DFT results

tetragonal Al<sub>2</sub>InP<sub>3</sub> [I-4m2, tetragonal] was studied in DFT-PBEsol, where its lowest optical phonon frequency at Γ (imaginary shown as negative) equals 84.21 cm-1, its directionally averaged lattice thermal conductivity κ<sub>L</sub> at 300 K equals 29.28 W/m-K, its lattice thermal conductivity perpendicular to the c axis at 300 K equals 34.20 W/m-K and its average lattice thermal conductivity of the isotopically pure crystal at 300 K equals 29.34 W/m-K. Within DFT-r2SCAN, monoclinic BiInO<sub>4</sub> [P2/c, monoclinic] is found to have a lowest optical phonon frequency at Γ (imaginary shown as negative) of 105.4 cm-1. MgLa2 [Cmcm] (-1% biaxial strain in the (001) plane) was studied in DFT-PBEsol, where its lowest optical phonon frequency at Γ (imaginary shown as negative) equals 14.85 cm-1. orthorhombic InLa [Cmcm, orthorhombic] was studied in MACE-MPA-0 (machine-learned potential), where its lowest optical phonon frequency at Γ (imaginary shown as negative) equals 54.35 cm-1. rhombohedral AsClSe [R3m, rhombohedral] was studied in PET-OMAD-S+D3(BJ) (machine-learned potential), where its lowest optical phonon frequency at Γ (imaginary shown as negative) equals 119.5 cm-1, its directionally averaged lattice thermal conductivity κ<sub>L</sub> at 300 K equals 4.100 W/m-K, its lattice thermal conductivity perpendicular to the c axis at 300 K equals 5.504 W/m-K, its lattice thermal conductivity in the c direction at 300 K equals 1.292 W/m-K and its average lattice thermal conductivity of the isotopically pure crystal at 300 K equals 4.145 W/m-K. Al4NPAs2 [Pm] (on the lattice of Ga4NPAs2) was studied in DFT-PBEsol, where its lowest optical phonon frequency at Γ (imaginary shown as negative) equals 81.52 cm-1. rhombohedral AuCs<sub>3</sub>K<sub>2</sub>Sb<sub>2</sub> [R-3m, rhombohedral] ((0001) plane strained biaxially by +1.2%) was studied in DFT-r2SCAN, where its lowest optical phonon frequency at Γ (imaginary shown as negative) equals 32.92 cm-1, its mean clamped-ion dielectric constant equals 6.237 and its long-wavelength refractive index n<sub>∞</sub> averaged over polarisation directions equals 2.497. Within DFT-r2SCAN, scheelite-type CaMoO<sub>4</sub> ((110) plane strained biaxially by +2%) is found to have a lowest optical phonon frequency at Γ (imaginary shown as negative) of 109.1 cm-1, a mean clamped-ion dielectric constant of 3.675 and a long-wavelength refractive index n<sub>∞</sub> averaged over polarisation directions of 1.917. When unstrained CaMoO4 (powellite, tetragonal, I41/a) is measured, the refractive index is 1.974 (at 589 nm). Within DFT (LDA), β-InSe [P6<sub>3</sub>/mmc, hexagonal] (uniaxial [11-20] strain of -0.5%) is found to have a lowest optical phonon frequency at Γ (imaginary shown as negative) of 15.09 cm-1. trigonal CuGaSe<sub>2</sub> [P3m1, trigonal] was studied in DFT-r2SCAN, where its lowest optical phonon frequency at Γ (imaginary shown as negative) equals 47.03 cm-1. Within DFT-HSE06, cubic TiV<sub>2</sub> [Fd-3m, cubic] is found to have a lowest optical phonon frequency at Γ (imaginary shown as negative) of -212.4 cm-1. tetragonal Ga<sub>2</sub>N<sub>4</sub>SnZn [I-4, tetragonal] was studied in DFT-PBEsol, where its lowest optical phonon frequency at Γ (imaginary shown as negative) equals 155.4 cm-1. In4As3Sb [Amm2] was studied in DFT-PBEsol (remark: metallic, and in good metals electrons carry most of the heat; the lattice part leaves out scattering by electrons, so may be too high), where its lowest optical phonon frequency at Γ (imaginary shown as negative) equals 32.85 cm-1, its directionally averaged lattice thermal conductivity κ<sub>L</sub> at 300 K equals 10.92 W/m-K and its average lattice thermal conductivity of the isotopically pure crystal at 300 K equals 10.95 W/m-K. Within N12, BeHg3Te4 [P-4m2] is found to have a lowest optical phonon frequency at Γ (imaginary shown as negative) of 18.91 cm-1. HfZr3Ag2 [P4mm] was studied in DFT-r2SCAN, where its lowest optical phonon frequency at Γ (imaginary shown as negative) equals 68.60 cm-1. Within DFT-r2SCAN, tetragonal AgLaMo<sub>2</sub>O<sub>8</sub> [I-4, tetragonal] ((001) plane strained biaxially by -1.5%) is found to have a lowest optical phonon frequency at Γ (imaginary shown as negative) of 77.72 cm-1, a mean clamped-ion dielectric constant of 4.506, a long-wavelength refractive index n<sub>∞</sub> averaged over polarisation directions of 2.123 and a birefringence n<sub>∥</sub> − n<sub>⊥</sub> relative to the optic axis of -0.033.